DFT results

hydrogen-terminated germanium (110) with one Ge-H bond per top-layer atom, etch step (*Ge)(*GeH)2Ge• + NF3(g) → (*Ge)(*GeH)2GeF + NF2(g) (the dangling bond taking F from NF3), A_cell = 1.36 nm²; HSE06-D3(BJ)//r²SCAN+rVV10 with a ωB97M-V cluster correction (remark: not checked against measurements); adsorption energy ΔE_ads of the unreacted species (more negative = more strongly bound): -0.12 eV; E_rxn (non-interacting products minus non-interacting reactants): -2.32 eV; relative energy of the adsorbed product state (separated reactants = 0): -2.45 eV; E_des of the gaseous product: 0.12 eV
Si0.5Ge0.5(100)-(2×1), with one H on each dimer atom, etch step (*GeH)(*Si)2Si(OH) + H2O(g) → (*GeH)(*Si)Si(OH)2 + *SiH (H2O breaking the Si-Si back bond), at the Si that starts bonded to O at 1.66, Si at 2.35, Si at 2.36 and Ge at 2.47 Å, whose 2.36 Å bond breaks, 1.22 nm² cell; HSE06-D3(BJ)//r²SCAN+rVV10 with a ωB97M-V cluster correction (remark: not checked against measurements; one random arrangement of the alloy); adsorption energy ΔE_ads of the unreacted species (more negative = more strongly bound): -0.45 eV; product energy relative to the separated reactants: -0.52 eV
fluorinated anatase TiO2 (001) surface bearing 4.7 terminal F/nm², etch step *TiF + HCl(g) → *TiF-Cl + H (on 1 O) (HCl splitting its H-Cl bond), 1.28 nm² slab cell; HSE06-D3(BJ)//r²SCAN+rVV10 (remark: not checked against measurements); adsorption energy E_ads prior to reaction, with negative values for exothermic adsorption: -0.29 eV; reaction energy relative to the separated reactants: -0.67 eV
fluorine-terminated bixbyite-type Y2O3(111) with a F surface density of 3.1 nm⁻², ligand transfer F* + Si(CH3)4 → CH3* + SiF(CH3)3, which hands CH3 to a top Y atom (originally bonded to 3 O and 3 F), 1.94 nm² slab cell; rev-vdW-DF2//r²SCAN+rVV10 (remark: not checked against measurements; the reagent may bind far more strongly at the surface's O); adsorption energy E_ads prior to reaction, with negative values for exothermic adsorption: -0.38 eV
bare siloxane-terminated α-quartz SiO2(0001), reaction SiH2(NEt2)2 → SiH2(NEt2)* + NEt2* (dissociative adsorption), A_cell = 1.44 nm²; r²SCAN+rVV10 (remark: not checked against measurements); binding energy of the reactant to the surface (negative if bound): -0.59 eV
amorphous Si3N4 with 4.3 NH2 and 4.3 NH per nm², etch step (*N)2(*NH)Si(NH2) + HF(g) → (*N)2(*NH)SiF + NH3(g) (HF replacing NH2), at the Si that starts bonded to N at 1.71, N at 1.71, N at 1.81 and N at 1.85 Å, whose 1.71 Å bond breaks, 1.16 nm² cell; r²SCAN+rVV10 (remark: not checked against measurements; a proton is already shared or passed in the adsorbed state; one patch of a glass that a learned potential made; one site of one small amorphous model; the surface is metastable, as it has a lower form); adsorption energy ΔE_ads of the unreacted species (more negative = more strongly bound): -0.93 eV
hydroxylated hexagonal La2O3(0001) with a surface OH concentration of 10.0 × 10¹⁴ cm⁻², reaction O-Ta(NtBu)(NEt2)2* + H2O → O-Ta(NtBu)(NEt2)(OH)* + HNEt2 (co-reactant's ligand exchange; following O-H* + Ta(NtBu)(NEt2)3 → O-Ta(NtBu)(NEt2)2* + HNEt2; the grafted Ta is bonded to one O and one OH of the surface), in-plane supercell area 1.20 nm²; RPBE//r²SCAN+rVV10 (remark: not checked against measurements); E_ads of the unreacted molecule (negative = bound): -0.21 eV; reaction energy with both reactants and products at infinite separation: -1.12 eV; reaction energy from separated reactants to separated products, best site found: -1.46 eV; energy change from separated reactants to products still adsorbed on the surface: -0.14 eV; desorption energy of the volatile product: -0.97 eV
bare alpha-MoO3(010), ligand transfer O* + CH3COCl → O-CO(CH3)* + Cl*, which hands Cl to a top Mo atom (originally bonded to 6 O), 1.29 nm² slab cell; ωB97M-V//r²SCAN+rVV10 (remark: not checked against measurements; the slab may be too thin); adsorption energy E_ads prior to reaction, with negative values for exothermic adsorption: -0.41 eV; reaction energy relative to the separated reactants: 0.52 eV